When Ag2O in Fd-3m is calculated with DFT-r2SCAN, the formation energy per atom is 0.08 eV/atom. Measurements on Ag2O (Pn-3m) find a formation enthalpy of -30.56 kJ/mol, or -0.1056 eV/atom (298 K).
We ran HSE06+D3 on Cd4SSeTe2 in I-4 and found that its formation energy per atom is -0.58 eV/atom.
When BiO6Y3 in P-1 is calculated with DFT-r2SCAN (remark: without LO-TO splitting), the highest Γ-point phonon frequency is 582 cm-1.
We ran DFT-PBEsol on monoclinic LiVO3 in C2/c and found that its formation energy per atom is -2.38 eV/atom.
When B4Cr2Ti in Immm (no spin) is calculated with DFT-r2SCAN, the incompressibility is 293 GPa.
When the (10-14) facet of In2NSc2 in R-3m is calculated with DFT-r2SCAN, the E_surf is 0.91 J/m2.
We ran r²SCAN+rVV10 on HgF2 in P63mc and found that its calculated band gap is 1.16 eV.
When the (112) facet of Co4Fe5 in I4/mmm is calculated with DFT-r2SCAN, the work function is 4.61 eV.